Simulation summary

At the HSE06 on r2SCAN geometries level, (10-10) cleavage with Ge replacing Al atoms at the fracture plane in AlN in P63mc (WZ phase, Ge coverage of the plane 1.62 nm⁻² = 1 per 4 primitive surface cells, cell charge q = 0, interlayer distance at the cut 1.79 Å, both surfaces Al–N terminated) (remark: not checked against measurements; may depend on the slab's thickness) shows a change in relaxed work of separation per Ge atom (bulk-to-surface segregation energy, negative if embrittling) of -2.91 eV, a relative change in relaxed cleavage energy compared with the pristine crystal of -16.2 % and a relaxed cleavage energy (sum over both faces) of 3.92 J m⁻².